Relaxed structures from a DFT study of an Al vacancy near the interface of pseudomorphic Al0.5Ga0.5N on GaN(0001)

They can include metastable forms and reference structures, such as a clean host or a free molecule. Learned potentials proposed many of the starting structures, and made any amorphous part.

A periodic cell (Al39Ga120N160, charge +1, net moment 4 μB), relaxed in HSE06:
319
Lattice="12.7344 0 0 0 11.0283 0 0 0 25.6158" pbc="T T T"
N -0.001 1.84 0.736
N 3.181 1.837 0.682
N 6.368 1.839 0.734
N 9.547 1.837 0.689
N 1.588 4.594 0.69
N 4.777 4.596 0.735
N 7.956 4.594 0.688
N 11.143 4.596 0.733
N 3.184 7.352 0.734
N 6.364 7.351 0.688
N 9.551 7.354 0.731
N 12.731 7.351 0.689
N 1.592 10.109 0.736
N 4.772 10.107 0.69
N 7.96 10.11 0.732
N 11.139 10.108 0.688
Ga 4.769 0.916 1.345
Ga 11.134 0.915 1.348
Ga 3.177 3.672 1.345
Ga 9.544 3.673 1.347
Ga 1.585 6.431 1.348
Ga 7.953 6.43 1.345
Ga 6.362 9.187 1.347
Ga 12.726 9.186 1.348
Ga 1.596 0.922 1.359
Ga 7.964 0.921 1.36
Ga 0.003 3.68 1.361
Ga 6.372 3.68 1.361
Ga 4.78 6.437 1.361
Ga 11.145 6.436 1.359
Ga 3.188 9.192 1.362
Ga 9.554 9.193 1.359
N 1.593 0.92 3.309
N 4.772 0.918 3.301
N 7.96 0.92 3.31
N 11.139 0.918 3.303
N 0.001 3.677 3.311
N 3.18 3.674 3.301
N 6.368 3.677 3.31
N 9.548 3.675 3.302
N 1.589 6.432 3.303
N 4.776 6.434 3.311
N 7.956 6.432 3.301
N 11.143 6.434 3.31
N 3.184 9.191 3.311
N 6.364 9.189 3.302
N 9.551 9.191 3.309
N 12.731 9.189 3.303
Ga 3.184 1.839 3.943
Ga 6.365 1.837 3.939
Ga 9.55 1.839 3.943
Ga 12.733 1.837 3.939
Ga 1.592 4.595 3.943
Ga 4.773 4.594 3.939
Ga 7.959 4.596 3.942
Ga 11.14 4.595 3.94
Ga -0.001 7.353 3.943
Ga 3.182 7.352 3.941
Ga 6.367 7.353 3.943
Ga 9.549 7.352 3.939
Ga 1.59 10.109 3.939
Ga 4.776 10.11 3.943
Ga 7.957 10.108 3.939
Ga 11.142 10.11 3.943
N -0.001 1.838 5.896
N 3.183 1.838 5.898
N 6.365 1.838 5.896
N 9.55 1.838 5.898
N 1.591 4.595 5.898
N 4.774 4.595 5.896
N 7.958 4.595 5.897
N 11.141 4.595 5.896
N -0.001 7.352 5.898
N 3.182 7.352 5.897
N 6.366 7.353 5.897
N 9.549 7.352 5.895
N 1.591 10.11 5.896
N 4.775 10.11 5.898
N 7.957 10.109 5.896
N 11.142 10.109 5.898
Ga 1.591 0.919 6.529
Ga 4.774 0.919 6.529
Ga 7.957 0.919 6.528
Ga 11.142 0.919 6.529
Ga 3.183 3.676 6.529
Ga 6.366 3.676 6.529
Ga 9.55 3.676 6.528
Ga 12.733 3.676 6.529
Ga 1.591 6.433 6.529
Ga 4.774 6.433 6.528
Ga 7.958 6.434 6.528
Ga 11.141 6.433 6.528
Ga -0.001 9.191 6.529
Ga 3.182 9.191 6.529
Ga 6.366 9.191 6.529
Ga 9.549 9.19 6.528
N 1.591 0.919 8.489
N 4.774 0.919 8.487
N 7.957 0.919 8.488
N 11.142 0.919 8.486
N 3.183 3.676 8.487
N 6.366 3.676 8.488
N 9.55 3.676 8.484
N 12.733 3.676 8.489
N 1.591 6.433 8.485
N 4.774 6.433 8.488
N 7.958 6.434 8.485
N 11.141 6.433 8.487
N -0.001 9.191 8.486
N 3.182 9.191 8.489
N 6.366 9.191 8.486
N 9.549 9.19 8.487
Ga 3.184 1.839 9.116
Ga 6.365 1.837 9.117
Ga 9.551 1.839 9.113
Ga 12.732 1.837 9.118
Ga 1.592 4.596 9.115
Ga 4.773 4.595 9.117
Ga 7.96 4.596 9.113
Ga 11.14 4.595 9.116
Ga -0.001 7.353 9.114
Ga 3.181 7.351 9.115
Ga 6.368 7.353 9.114
Ga 9.549 7.352 9.117
Ga 1.589 10.109 9.118
Ga 4.776 10.11 9.115
Ga 7.957 10.108 9.116
Ga 11.142 10.11 9.114
N 3.185 1.839 11.078
N 6.364 1.836 11.08
N 9.552 1.84 11.072
N 12.731 1.836 11.081
N 1.594 4.596 11.075
N 4.772 4.594 11.08
N 7.961 4.597 11.072
N 11.138 4.595 11.077
N 0 7.353 11.072
N 3.18 7.35 11.076
N 6.369 7.353 11.072
N 9.547 7.351 11.079
N 1.588 10.108 11.081
N 4.777 10.111 11.075
N 7.956 10.107 11.078
N 11.143 10.11 11.072
Ga 1.592 0.92 11.701
Ga 4.773 0.917 11.71
Ga 7.962 0.919 11.697
Ga 11.137 0.917 11.707
Ga 3.18 3.675 11.71
Ga 6.37 3.678 11.695
Ga 9.547 3.675 11.709
Ga 12.733 3.679 11.695
Ga 1.588 6.434 11.708
Ga 4.777 6.436 11.697
Ga 7.957 6.432 11.71
Ga 11.142 6.434 11.699
Ga 3.185 9.189 11.695
Ga 6.366 9.188 11.708
Ga 9.551 9.191 11.7
Ga 12.728 9.188 11.707
N 1.622 0.937 13.668
N 4.745 0.902 13.688
N 7.991 0.935 13.655
N 11.109 0.9 13.678
N 0.026 3.697 13.651
N 3.153 3.659 13.689
N 6.401 3.696 13.652
N 9.52 3.659 13.68
N 1.56 6.419 13.679
N 7.93 6.416 13.681
N 4.806 6.454 13.655
N 11.171 6.451 13.657
N 3.214 9.204 13.652
N 6.339 9.172 13.679
N 9.58 9.208 13.658
N 12.7 9.172 13.678
Al 3.184 1.839 14.25
Al 1.583 4.599 14.247
Al 4.775 10.1 14.247
Ga 6.378 1.844 14.258
Al 9.549 1.839 14.254
Ga 12.726 1.845 14.255
Ga 4.786 4.602 14.258
Al 7.961 4.596 14.255
Ga 11.142 4.599 14.268
Ga 3.185 7.351 14.268
Al 6.369 7.352 14.254
Ga 9.552 7.355 14.27
Al 12.729 7.351 14.254
Ga 1.592 10.099 14.255
Ga 7.962 10.111 14.269
Al 11.139 10.109 14.256
N 1.55 4.58 16.145
N 4.742 10.08 16.146
N 3.154 1.821 16.182
N 9.519 1.822 16.154
N 0.021 1.862 16.216
N 6.403 1.861 16.22
N 4.813 4.615 16.22
N 7.929 4.578 16.156
N 11.169 4.613 16.233
N 6.338 7.332 16.154
N 12.698 7.334 16.155
N 3.211 7.364 16.234
N 9.579 7.371 16.233
N 1.621 10.115 16.217
N 7.987 10.128 16.233
N 11.11 10.094 16.158
Al 1.583 0.914 16.723
Ga 4.777 0.908 16.744
Ga 3.175 3.683 16.744
Al 7.968 0.923 16.787
Ga 11.13 0.916 16.791
Al 0 3.682 16.785
Al 6.377 3.682 16.783
Ga 9.542 3.671 16.793
Ga 1.576 6.432 16.79
Al 4.784 6.439 16.787
Ga 7.953 6.429 16.794
Al 11.143 6.437 16.791
Al 3.188 9.188 16.786
Ga 6.362 9.181 16.791
Al 9.555 9.194 16.793
Ga 12.721 9.183 16.791
N 1.366 0.789 18.606
N 5.023 0.738 18.669
N 8.012 0.937 18.687
N 0.025 3.7 18.692
N 6.41 3.701 18.689
N 3.151 3.984 18.669
N 4.821 6.473 18.689
N 11.17 6.451 18.691
N 3.217 9.203 18.692
N 9.586 9.21 18.691
N 11.096 0.902 18.758
N 9.519 3.656 18.76
N 1.542 6.442 18.758
N 7.935 6.41 18.759
N 6.357 9.151 18.757
N 12.688 9.163 18.758
Al 9.547 1.84 19.333
Al 7.967 4.598 19.332
Ga 11.133 4.608 19.334
Ga 3.189 7.344 19.333
Al 6.383 7.343 19.333
Ga 9.558 7.361 19.332
Al 12.706 7.354 19.333
Ga 7.975 10.113 19.331
Al 11.131 10.109 19.33
Ga 6.441 1.875 19.353
Ga 12.684 1.875 19.36
Al 1.514 4.647 19.356
Ga 4.846 4.639 19.354
Ga 1.595 10.046 19.359
Al 4.785 10.017 19.355
N 9.514 1.82 21.225
N 1.545 4.58 21.232
N 7.923 4.574 21.225
N 6.336 7.33 21.225
N 12.693 7.331 21.225
N 4.739 10.077 21.232
N 11.105 10.091 21.224
N 0.019 1.858 21.303
N 6.406 1.86 21.299
N 4.814 4.619 21.299
N 11.171 4.612 21.296
N 3.212 7.368 21.295
N 9.58 7.37 21.294
N 1.617 10.116 21.302
N 7.989 10.129 21.294
N 3.149 1.818 21.495
Al 1.537 0.888 21.895
Ga 4.815 0.884 21.88
Al 7.974 0.919 21.876
Ga 11.116 0.908 21.877
Ga 3.173 3.729 21.88
Al 6.379 3.683 21.884
Ga 9.539 3.671 21.873
Al 12.73 3.682 21.886
Ga 1.574 6.441 21.878
Al 4.785 6.447 21.877
Ga 7.953 6.426 21.872
Al 11.142 6.435 21.873
Al 3.186 9.188 21.885
Ga 6.37 9.175 21.877
Al 9.554 9.191 21.87
Ga 12.707 9.175 21.877
N 1.616 0.933 23.777
N 4.748 0.895 23.833
N 7.994 0.939 23.765
N 11.105 0.899 23.828
N 0.032 3.697 23.771
N 3.148 3.666 23.833
N 6.402 3.697 23.77
N 9.515 3.656 23.827
N 1.555 6.416 23.828
N 7.925 6.413 23.826
N 4.81 6.455 23.765
N 11.175 6.453 23.764
N 3.217 9.209 23.77
N 6.334 9.169 23.827
N 9.585 9.211 23.762
N 12.697 9.169 23.828
Al 3.179 1.835 24.403
Ga 6.379 1.843 24.408
Al 9.545 1.837 24.411
Ga 12.729 1.845 24.411
Al 1.581 4.597 24.416
Ga 4.786 4.603 24.408
Al 7.957 4.595 24.411
Ga 11.143 4.601 24.404
Al 6.365 7.349 24.41
Al 12.725 7.349 24.412
Ga 3.188 7.353 24.406
Ga 9.555 7.356 24.4
Ga 1.594 10.102 24.411
Al 4.773 10.1 24.415
Ga 7.966 10.112 24.402
Al 11.135 10.106 24.411

A periodic cell (Al39Ga120N160, net moment 3 μB), relaxed in HSE06:
319
Lattice="12.7344 0 0 0 11.0283 0 0 0 25.6158" pbc="T T T"
N -0.001 1.839 0.731
N 3.18 1.836 0.671
N 6.368 1.839 0.729
N 9.547 1.837 0.687
N 1.588 4.594 0.685
N 4.777 4.596 0.729
N 7.956 4.594 0.687
N 11.142 4.596 0.732
N 3.184 7.352 0.731
N 6.364 7.351 0.686
N 9.551 7.354 0.73
N 12.73 7.351 0.687
N 1.592 10.109 0.731
N 4.772 10.107 0.684
N 7.96 10.11 0.73
N 11.139 10.108 0.686
Ga 1.597 0.923 1.346
Ga 4.767 0.917 1.332
Ga 11.136 0.916 1.339
Ga 3.177 3.67 1.332
Ga 9.544 3.673 1.34
Ga 1.585 6.43 1.339
Ga 7.953 6.43 1.339
Ga 6.361 9.187 1.338
Ga 12.727 9.187 1.339
Ga 7.962 0.922 1.352
Ga 0.004 3.679 1.351
Ga 6.371 3.679 1.351
Ga 4.779 6.435 1.352
Ga 11.146 6.436 1.353
Ga 3.188 9.193 1.351
Ga 9.554 9.193 1.353
N 1.593 0.92 3.303
N 4.772 0.918 3.294
N 7.959 0.92 3.307
N 11.139 0.918 3.299
N 0.001 3.677 3.306
N 3.18 3.674 3.294
N 6.368 3.677 3.306
N 9.548 3.675 3.3
N 1.589 6.432 3.299
N 4.776 6.434 3.307
N 7.956 6.432 3.299
N 11.143 6.434 3.307
N 3.184 9.191 3.306
N 6.364 9.189 3.298
N 9.551 9.191 3.307
N 12.731 9.189 3.299
Ga -0.001 1.837 3.932
Ga 3.184 1.839 3.935
Ga 6.364 1.837 3.932
Ga 9.55 1.838 3.937
Ga 1.592 4.595 3.935
Ga 4.773 4.594 3.932
Ga 7.958 4.596 3.937
Ga 11.141 4.595 3.934
Ga 0 7.353 3.937
Ga 3.182 7.352 3.933
Ga 6.367 7.353 3.937
Ga 9.549 7.352 3.934
Ga 1.59 10.11 3.932
Ga 4.775 10.111 3.935
Ga 7.957 10.109 3.934
Ga 11.142 10.11 3.938
N -0.001 1.838 5.892
N 3.183 1.838 5.893
N 6.366 1.838 5.891
N 9.55 1.838 5.894
N 1.592 4.595 5.893
N 4.774 4.595 5.891
N 7.958 4.595 5.894
N 11.142 4.595 5.893
N -0.001 7.353 5.894
N 3.182 7.352 5.892
N 6.367 7.353 5.894
N 9.55 7.352 5.893
N 1.591 10.11 5.891
N 4.775 10.11 5.893
N 7.958 10.109 5.893
N 11.142 10.11 5.895
Ga 1.591 0.919 6.525
Ga 4.775 0.919 6.526
Ga 7.957 0.919 6.526
Ga 11.142 0.919 6.526
Ga -0.001 3.676 6.526
Ga 3.183 3.676 6.526
Ga 6.365 3.676 6.525
Ga 9.55 3.676 6.526
Ga 1.591 6.433 6.526
Ga 4.774 6.433 6.525
Ga 7.958 6.434 6.527
Ga 11.141 6.433 6.526
Ga 0 9.191 6.526
Ga 3.182 9.191 6.525
Ga 6.366 9.191 6.526
Ga 9.549 9.19 6.526
N 1.591 0.919 8.485
N 4.775 0.919 8.483
N 7.958 0.919 8.485
N 11.142 0.919 8.483
N -0.001 3.676 8.485
N 3.183 3.676 8.483
N 6.366 3.676 8.485
N 9.55 3.676 8.483
N 1.591 6.433 8.482
N 4.774 6.433 8.485
N 7.959 6.434 8.483
N 11.141 6.434 8.486
N -0.001 9.191 8.483
N 3.182 9.191 8.485
N 6.367 9.191 8.483
N 9.55 9.19 8.486
Ga 3.184 1.839 9.116
Ga 6.365 1.837 9.118
Ga 9.551 1.839 9.116
Ga 12.733 1.837 9.118
Ga 1.592 4.596 9.115
Ga 4.774 4.595 9.118
Ga 7.96 4.596 9.115
Ga 11.14 4.595 9.118
Ga 0 7.353 9.116
Ga 3.182 7.352 9.117
Ga 6.368 7.353 9.116
Ga 9.549 7.352 9.119
Ga 1.59 10.109 9.119
Ga 4.776 10.11 9.116
Ga 7.957 10.109 9.119
Ga 11.143 10.11 9.116
N 3.185 1.84 11.073
N 6.365 1.837 11.078
N 9.553 1.84 11.072
N 12.732 1.837 11.078
N 1.594 4.597 11.072
N 4.772 4.594 11.078
N 7.962 4.597 11.072
N 11.139 4.595 11.077
N 0.001 7.354 11.072
N 3.18 7.35 11.076
N 6.369 7.354 11.072
N 9.548 7.352 11.079
N 1.589 10.108 11.079
N 4.777 10.111 11.072
N 7.957 10.108 11.078
N 11.144 10.111 11.072
Ga 1.593 0.92 11.705
Ga 4.773 0.918 11.714
Ga 7.961 0.92 11.704
Ga 11.139 0.918 11.715
Ga 0 3.678 11.702
Ga 3.181 3.676 11.714
Ga 6.37 3.678 11.701
Ga 9.548 3.675 11.715
Ga 1.589 6.433 11.715
Ga 4.777 6.435 11.703
Ga 7.957 6.432 11.716
Ga 11.144 6.435 11.705
Ga 3.185 9.19 11.702
Ga 6.365 9.189 11.715
Ga 9.552 9.192 11.706
Ga 12.73 9.189 11.715
N 1.623 0.937 13.661
N 4.746 0.902 13.683
N 7.992 0.937 13.657
N 11.112 0.902 13.681
N 0.029 3.696 13.654
N 3.154 3.66 13.683
N 6.4 3.696 13.654
N 9.521 3.659 13.682
N 1.561 6.418 13.681
N 7.93 6.417 13.683
N 4.806 6.453 13.657
N 11.172 6.452 13.66
N 3.214 9.205 13.655
N 6.339 9.173 13.681
N 9.582 9.21 13.661
N 12.703 9.173 13.682
Ga 0 1.843 14.272
Al 3.184 1.839 14.259
Ga 6.374 1.842 14.272
Al 9.55 1.838 14.264
Al 1.587 4.596 14.259
Ga 4.782 4.599 14.272
Al 7.959 4.596 14.263
Ga 11.145 4.598 14.278
Ga 3.186 7.353 14.279
Al 6.367 7.352 14.264
Ga 9.553 7.356 14.279
Al 12.732 7.353 14.265
Ga 1.595 10.107 14.272
Al 4.774 10.105 14.26
Ga 7.961 10.112 14.279
Al 11.142 10.11 14.267
N 3.156 1.822 16.166
N 9.52 1.821 16.16
N 0.028 1.861 16.226
N 6.4 1.861 16.225
N 1.553 4.577 16.152
N 4.811 4.612 16.226
N 7.93 4.579 16.16
N 11.17 4.614 16.236
N 6.336 7.333 16.16
N 12.701 7.335 16.161
N 3.212 7.364 16.238
N 9.579 7.372 16.237
N 1.625 10.121 16.227
N 4.74 10.084 16.153
N 7.986 10.128 16.238
N 11.112 10.094 16.164
Al 1.602 0.924 16.779
Ga 4.764 0.917 16.787
Al 7.964 0.925 16.8
Ga 11.137 0.918 16.808
Al 0.004 3.681 16.799
Ga 3.176 3.667 16.786
Al 6.375 3.681 16.794
Ga 9.542 3.671 16.803
Ga 1.579 6.425 16.805
Al 4.782 6.434 16.8
Ga 7.951 6.43 16.804
Al 11.147 6.439 16.8
Al 3.189 9.19 16.8
Ga 6.356 9.185 16.806
Al 9.557 9.197 16.802
Ga 12.728 9.188 16.808
N 1.429 0.825 18.641
N 4.973 0.766 18.695
N 8.009 0.941 18.695
N 0.021 3.701 18.698
N 6.412 3.702 18.694
N 3.15 3.924 18.695
N 4.821 6.467 18.697
N 11.169 6.452 18.697
N 3.216 9.196 18.698
N 9.585 9.212 18.698
N 11.099 0.905 18.767
N 9.518 3.659 18.765
N 1.542 6.433 18.767
N 7.934 6.412 18.765
N 6.351 9.153 18.766
N 12.692 9.163 18.767
Al 9.547 1.839 19.337
Al 7.962 4.595 19.336
Ga 11.139 4.605 19.338
Ga 3.188 7.343 19.336
Al 6.375 7.343 19.338
Ga 9.558 7.362 19.336
Al 12.713 7.354 19.338
Ga 7.968 10.118 19.334
Al 11.137 10.112 19.334
Ga 6.408 1.866 19.351
Ga 12.722 1.864 19.357
Al 1.536 4.619 19.355
Ga 4.822 4.616 19.351
Al 4.772 10.049 19.355
Ga 1.605 10.083 19.356
N 9.514 1.82 21.231
N 1.543 4.581 21.237
N 7.924 4.575 21.23
N 6.336 7.33 21.231
N 12.692 7.33 21.232
N 4.74 10.073 21.237
N 11.105 10.091 21.229
N 0.016 1.859 21.308
N 6.407 1.861 21.302
N 4.815 4.619 21.302
N 11.169 4.613 21.301
N 3.212 7.366 21.3
N 9.579 7.371 21.299
N 1.617 10.112 21.307
N 7.988 10.129 21.298
N 3.148 1.817 21.422
Ga 4.786 0.9 21.848
Ga 3.173 3.695 21.849
Al 1.566 0.904 21.861
Al 7.968 0.921 21.872
Ga 11.123 0.912 21.872
Al 6.375 3.681 21.877
Ga 9.539 3.67 21.871
Al 12.732 3.68 21.88
Ga 1.576 6.434 21.873
Al 4.783 6.441 21.872
Ga 7.951 6.426 21.87
Al 11.143 6.435 21.872
Al 3.186 9.188 21.878
Ga 6.364 9.179 21.872
Al 9.554 9.194 21.868
Ga 12.714 9.179 21.872
N 1.614 0.932 23.765
N 4.749 0.894 23.823
N 7.995 0.939 23.766
N 11.104 0.898 23.829
N 0.031 3.697 23.771
N 3.148 3.667 23.823
N 6.403 3.697 23.769
N 9.515 3.656 23.829
N 1.554 6.416 23.829
N 7.925 6.412 23.828
N 4.81 6.456 23.766
N 11.175 6.453 23.766
N 3.217 9.208 23.77
N 6.335 9.168 23.828
N 9.584 9.21 23.764
N 12.695 9.168 23.829
Ga 0 1.841 24.396
Al 3.178 1.835 24.378
Ga 6.372 1.84 24.393
Al 9.545 1.836 24.405
Al 1.586 4.595 24.402
Ga 4.78 4.599 24.393
Al 7.955 4.593 24.405
Ga 11.144 4.599 24.397
Al 6.364 7.349 24.404
Al 12.727 7.35 24.405
Ga 3.188 7.354 24.397
Ga 9.554 7.356 24.395
Ga 1.593 10.108 24.395
Al 4.772 10.105 24.402
Ga 7.964 10.112 24.395
Al 11.136 10.107 24.404

A periodic cell (Al39Ga120N160, net moment 1 μB), relaxed in HSE06:
319
Lattice="12.7344 0 0 0 11.0283 0 0 0 25.6158" pbc="T T T"
N 0 1.841 0.733
N 3.181 1.838 0.675
N 6.369 1.841 0.73
N 9.548 1.839 0.686
N 1.588 4.596 0.684
N 4.777 4.599 0.728
N 7.957 4.596 0.686
N 11.143 4.598 0.731
N 3.185 7.354 0.731
N 6.365 7.353 0.686
N 9.552 7.356 0.73
N 12.731 7.353 0.687
N 1.592 10.111 0.733
N 4.773 10.109 0.686
N 7.96 10.113 0.73
N 11.139 10.11 0.686
Ga 1.597 0.925 1.349
Ga 4.768 0.919 1.335
Ga 11.136 0.918 1.341
Ga 3.178 3.675 1.333
Ga 9.544 3.675 1.34
Ga 1.586 6.432 1.338
Ga 7.953 6.432 1.339
Ga 6.362 9.189 1.339
Ga 12.727 9.189 1.341
Ga 7.963 0.924 1.353
Ga 0.004 3.682 1.352
Ga 6.371 3.682 1.351
Ga 4.78 6.437 1.352
Ga 11.146 6.438 1.353
Ga 3.188 9.194 1.353
Ga 9.554 9.195 1.353
N 1.593 0.922 3.304
N 4.772 0.919 3.296
N 7.96 0.921 3.307
N 11.139 0.919 3.3
N 0.001 3.679 3.306
N 3.181 3.676 3.295
N 6.368 3.678 3.306
N 9.548 3.676 3.299
N 1.589 6.433 3.298
N 4.776 6.435 3.306
N 7.956 6.433 3.298
N 11.143 6.436 3.307
N 3.185 9.193 3.307
N 6.364 9.191 3.298
N 9.551 9.193 3.307
N 12.731 9.191 3.299
Ga 3.184 1.84 3.936
Ga 6.365 1.839 3.933
Ga 9.55 1.84 3.938
Ga 12.733 1.839 3.934
Ga 1.593 4.596 3.936
Ga 4.773 4.595 3.933
Ga 7.959 4.597 3.937
Ga 11.141 4.596 3.934
Ga 0 7.354 3.938
Ga 3.182 7.353 3.934
Ga 6.367 7.354 3.937
Ga 9.549 7.353 3.935
Ga 1.59 10.11 3.934
Ga 4.775 10.112 3.937
Ga 7.957 10.11 3.935
Ga 11.142 10.111 3.939
N -0.001 1.838 5.892
N 3.183 1.839 5.893
N 6.366 1.838 5.891
N 9.55 1.839 5.894
N 1.591 4.596 5.893
N 4.774 4.595 5.891
N 7.958 4.596 5.894
N 11.141 4.596 5.892
N -0.001 7.353 5.894
N 3.182 7.353 5.892
N 6.367 7.353 5.894
N 9.549 7.353 5.892
N 1.591 10.11 5.892
N 4.775 10.11 5.894
N 7.958 10.11 5.893
N 11.142 10.11 5.895
Ga 1.591 0.919 6.527
Ga 4.775 0.92 6.527
Ga 7.957 0.919 6.527
Ga 11.142 0.92 6.527
Ga -0.001 3.676 6.526
Ga 3.183 3.677 6.526
Ga 6.365 3.676 6.526
Ga 9.55 3.677 6.526
Ga 1.591 6.434 6.526
Ga 4.774 6.433 6.526
Ga 7.958 6.434 6.527
Ga 11.141 6.434 6.527
Ga 0 9.191 6.527
Ga 3.182 9.191 6.527
Ga 6.366 9.191 6.527
Ga 9.549 9.19 6.527
N 1.591 0.919 8.485
N 4.774 0.919 8.483
N 7.957 0.919 8.485
N 11.142 0.919 8.483
N 3.183 3.676 8.482
N 6.366 3.676 8.485
N 9.55 3.676 8.482
N 12.733 3.676 8.485
N 1.591 6.433 8.482
N 4.774 6.433 8.484
N 7.958 6.434 8.483
N 11.141 6.433 8.485
N -0.001 9.19 8.483
N 3.182 9.19 8.486
N 6.366 9.19 8.483
N 9.549 9.19 8.485
Ga 3.184 1.839 9.117
Ga 6.365 1.837 9.119
Ga 9.551 1.839 9.115
Ga 12.733 1.837 9.119
Ga 1.592 4.596 9.116
Ga 4.773 4.594 9.118
Ga 7.959 4.596 9.116
Ga 11.14 4.595 9.118
Ga 0 7.352 9.116
Ga 3.182 7.35 9.118
Ga 6.367 7.352 9.116
Ga 9.549 7.351 9.119
Ga 1.59 10.109 9.12
Ga 4.776 10.11 9.117
Ga 7.957 10.108 9.119
Ga 11.142 10.109 9.116
N 3.185 1.838 11.073
N 6.364 1.836 11.078
N 9.552 1.839 11.071
N 12.732 1.836 11.079
N 1.594 4.596 11.07
N 4.772 4.593 11.076
N 7.961 4.596 11.071
N 11.139 4.594 11.076
N 3.18 7.348 11.075
N 0.001 7.352 11.072
N 6.368 7.352 11.072
N 9.547 7.351 11.078
N 1.588 10.107 11.079
N 4.777 10.11 11.073
N 7.956 10.107 11.077
N 11.143 10.109 11.071
Ga 1.594 0.92 11.706
Ga 4.772 0.917 11.717
Ga 7.96 0.919 11.703
Ga 11.138 0.917 11.713
Ga 0.001 3.679 11.702
Ga 3.181 3.675 11.717
Ga 6.368 3.678 11.703
Ga 9.547 3.675 11.715
Ga 1.589 6.43 11.717
Ga 4.776 6.432 11.706
Ga 7.956 6.431 11.716
Ga 11.143 6.433 11.705
Ga 3.185 9.187 11.701
Ga 6.365 9.187 11.714
Ga 9.551 9.191 11.705
Ga 12.73 9.187 11.714
N 1.623 0.936 13.664
N 4.745 0.901 13.686
N 7.991 0.935 13.656
N 11.11 0.9 13.679
N 0.029 3.696 13.653
N 3.153 3.657 13.68
N 6.399 3.696 13.654
N 9.52 3.658 13.681
N 1.561 6.414 13.681
N 4.805 6.449 13.658
N 7.929 6.415 13.682
N 11.172 6.45 13.659
N 3.214 9.202 13.653
N 6.338 9.17 13.68
N 9.581 9.208 13.66
N 12.701 9.17 13.68
Al 3.184 1.843 14.267
Ga 6.374 1.844 14.269
Al 9.549 1.838 14.262
Ga 12.73 1.844 14.265
Al 1.592 4.592 14.27
Ga 4.776 4.594 14.286
Al 7.957 4.594 14.264
Ga 11.145 4.597 14.278
Al -0.001 7.348 14.265
Ga 3.186 7.347 14.281
Al 6.365 7.348 14.264
Ga 9.553 7.353 14.278
Ga 1.594 10.101 14.265
Al 4.774 10.102 14.257
Ga 7.96 10.11 14.277
Al 11.141 10.108 14.264
N 3.153 1.819 16.173
N 9.519 1.821 16.158
N 0.022 1.861 16.22
N 6.402 1.86 16.223
N 1.554 4.572 16.155
N 4.81 4.609 16.23
N 7.93 4.578 16.16
N 11.169 4.613 16.236
N 6.336 7.331 16.158
N 12.7 7.331 16.16
N 3.212 7.362 16.239
N 9.579 7.372 16.236
N 1.622 10.114 16.221
N 4.742 10.08 16.15
N 7.987 10.127 16.237
N 11.111 10.093 16.162
Al 1.595 0.92 16.736
Ga 4.764 0.917 16.759
Al 7.965 0.925 16.795
Ga 11.133 0.918 16.8
Al 0.008 3.684 16.798
Al 6.371 3.684 16.797
Ga 9.542 3.673 16.804
Ga 1.581 6.415 16.813
Al 4.782 6.427 16.808
Ga 7.95 6.428 16.802
Al 11.147 6.437 16.799
Al 3.189 9.185 16.794
Ga 6.358 9.179 16.8
Al 9.556 9.195 16.8
Ga 12.725 9.18 16.8
Ga 3.174 3.671 16.878
N 1.366 0.783 18.611
N 5.017 0.739 18.675
N 8.012 0.941 18.693
N 0.026 3.706 18.697
N 6.41 3.707 18.695
N 4.83 6.475 18.699
N 11.168 6.455 18.695
N 3.217 9.199 18.697
N 9.586 9.213 18.697
N 11.098 0.906 18.764
N 9.52 3.662 18.767
N 3.148 3.815 18.754
N 1.536 6.439 18.77
N 7.937 6.415 18.764
N 6.358 9.154 18.764
N 12.686 9.162 18.764
Al 9.547 1.844 19.334
Ga 6.425 1.886 19.347
Al 1.601 4.595 19.333
Ga 4.759 4.592 19.327
Al 7.957 4.599 19.334
Ga 11.147 4.608 19.335
Ga 3.191 7.327 19.328
Al 6.375 7.337 19.336
Al 12.714 7.346 19.336
Ga 9.559 7.361 19.334
Ga 7.972 10.119 19.333
Al 11.133 10.112 19.333
Ga 12.699 1.886 19.355
Ga 1.599 10.045 19.36
Al 4.78 10.022 19.357
N 9.515 1.824 21.229
N 1.543 4.589 21.237
N 7.926 4.578 21.23
N 6.339 7.335 21.232
N 12.69 7.336 21.232
N 4.741 10.077 21.236
N 11.105 10.095 21.229
N 0.019 1.862 21.304
N 6.407 1.863 21.299
N 4.817 4.626 21.303
N 11.17 4.616 21.3
N 3.213 7.371 21.298
N 9.58 7.374 21.299
N 1.617 10.116 21.306
N 7.99 10.133 21.298
N 3.149 1.817 21.487
Ga 3.175 3.723 21.843
Al 1.543 0.894 21.882
Ga 4.811 0.892 21.865
Al 7.971 0.925 21.871
Ga 11.12 0.915 21.872
Al 0.004 3.69 21.875
Al 6.371 3.691 21.872
Ga 9.54 3.676 21.868
Ga 1.575 6.435 21.866
Al 4.785 6.442 21.866
Ga 7.952 6.428 21.869
Al 11.143 6.438 21.871
Al 3.187 9.186 21.88
Ga 6.369 9.178 21.873
Al 9.555 9.195 21.868
Ga 12.709 9.177 21.874
N 1.615 0.935 23.773
N 4.749 0.897 23.828
N 7.995 0.942 23.765
N 11.105 0.902 23.828
N 0.032 3.699 23.769
N 3.149 3.668 23.825
N 6.404 3.699 23.767
N 9.516 3.659 23.828
N 1.555 6.42 23.828
N 7.926 6.416 23.828
N 4.811 6.46 23.764
N 11.175 6.456 23.766
N 3.217 9.212 23.77
N 6.335 9.172 23.829
N 9.585 9.214 23.764
N 12.696 9.172 23.83
Al 3.179 1.842 24.388
Ga 6.377 1.847 24.397
Al 9.545 1.84 24.405
Ga 12.731 1.848 24.4
Al 1.586 4.598 24.401
Ga 4.781 4.603 24.391
Al 7.956 4.596 24.404
Ga 11.145 4.602 24.396
Ga 3.188 7.354 24.395
Al 6.364 7.351 24.404
Ga 9.555 7.358 24.394
Al 12.728 7.351 24.405
Ga 1.594 10.107 24.402
Al 4.773 10.105 24.406
Ga 7.965 10.115 24.395
Al 11.136 10.11 24.405
